| formula | space group | case | theory | activation energy for mercury migration by the vacancy mechanism along the most favourable path [eV] |
|---|---|---|---|---|
| magnesium mercury selenide (MgHg3Se4) | P-43m, No. 215 | ion: Hg, by: vacancy, directions: 1 | r2SCAN+rVV10 (on a learned potential's structures, which DFT didn't relax again where its forces were small, with any size correction from that potential's own relaxations) | 0.79 |